{"compound": "AgCo2Ge", "space_group": "Fm-3m", "system": "on the lattice of LiCo2Ge", "method": "r²SCAN", "density of states within about 0.2 eV of the Fermi level [states/eV per atom]": 0.868, "mean Fermi velocity [10⁵ m/s]": 3.674, "spin polarisation near the Fermi level [%]": -44.85, "largest spin moment on one atom [μB]": 0.720}
{"compound": "ZrNbSi", "space_group": "No. 156", "method": "GGA-PBEsol", "volume [Å³/atom]": 18.8}